Simulation summary

Formula; Space group; System; lab value; Functional; Result
Ru2NbIn; Fm-3m; -; -; HSE06; theoretical VBM–CBM gap 0.17 eV
SrCa₂Al₆C₆; Pnma; -; -; evGW0 from r2SCAN; lowest direct quasiparticle bandgap at the evGW₀ level 2.48 eV
Sr₂Pd₂Al; Fdd2; -; -; r2SCAN; "ρ 5.59 g/cm3; formation energy with respect to competing phases -23 meV/atom; atomisation energy per atom 3.76 eV/atom; density of states at the Fermi energy 0.54 per eV per atom"
Si₃B₂N₆; I4̄3m; -; -; r2SCAN; B_0 166 GPa
ordered PtAs₀.₅P₁.₅; Pm; (110)-oriented surface; -; r2SCAN+rVV10; specific surface energy 1.43 J m-2
TmPtAs; P-6m2; -; -; revTPSS; enthalpy of formation -1.19 eV/atom
TaCo; R-3m; (01-15) surface; -; r2SCAN; specific surface energy 3.00 J m-2
Ca₉Y₂O₁₂; C2/m; -; -; HSE06; theoretical VBM–CBM gap 4.71 eV
ZrVC2; R-3m; -; -; r2SCAN; enthalpy of formation -0.66 eV/atom
RbK₆Mo₃O₁₃; P1̄; -; -; r2SCAN+U; "ρ 3.06 g/cm3; formation energy with respect to competing phases 47 meV/atom"
Sc₂Te₂Se; Imm2; -; -; r2SCAN+rVV10; mean atomic volume 28.2 Å³ per atom
CuMnS₂; Pna2₁; -; -; r2SCAN; magnetization M 1.00 μ_B/atom
RbB4CN3; C2/c; neutral N vacancy, N-rich; -; r2SCAN; E_f 6.94 eV
NiMn₃Mo₂N₆; R3̄m; neutral nitrogen-site vacancy, N-rich limit; -; r2SCAN; E_f 0.89 eV
cadmium titanate; R3c; -; CdTiO3 (orthorhombic, Pnma): density = 6.5 g/cm³ (298 K); r2SCAN; "ρ 6.12 g/cm3; formation energy with respect to competing phases 30 meV/atom; atomisation energy per atom 5.37 eV/atom"
Mg₃Ni₄ScTi₈O₂₄; R3; neutral oxygen-site vacancy; -; r2SCAN; change in total supercell magnetisation on introducing a vacancy 0.00 Bohr magnetons
HfZnGa₂; P4/mmm; (111)-oriented surface, slab: large; -; RPBE; RPBE adsorption energy of OH -1.00 eV
cadmium orthosilicate; Pnma; -; -; r2SCAN; "ρ 5.75 g/cm3; formation energy with respect to competing phases -10 meV/atom; atomisation energy per atom 4.67 eV/atom"
Bi3Mn2SbSeS7; Cm; -; -; HSE06; theoretical VBM–CBM gap 1.69 eV
Cs₂SnTe₄; P1̄; -; -; r2SCAN+rVV10; B_0 10 GPa
Ti₃Cu₂C₂; R3̄m; -; -; r2SCAN; B_0 165 GPa
Sc₃ZrN₄; Cmmm; (010)-oriented surface; -; r2SCAN+rVV10; specific surface energy 1.72 J m-2
Mn4Sb2O9; P3c1; -; -; r2SCAN+U; enthalpy of formation -1.87 eV/atom
ScHf5Pd16Si7; P4/mmm; -; -; r2SCAN; "ρ 10.59 g/cm3; formation energy with respect to competing phases 57 meV/atom; atomisation energy per atom 5.45 eV/atom; density of states at the Fermi energy 0.39 per eV per atom"